DFT results

hexagonal close-packed Lu, at 2 GPa | DFT-PBEsol (remark: doubtful) | mean Fermi velocity: 3.105 10⁵ m/s
Co7Fe9 [Pm-3m], -1.6% strain applied along the [110] axis | DFT-PBE | density: 8.314 g/cm³ | mean distance to the nearest neighbour: 2.444 Å | shortest distance from Fe to its first shell of neighbours: 2.443 Å | longest distance from Fe to its first shell of neighbours: 2.473 Å | mean transverse strain: 0.470 %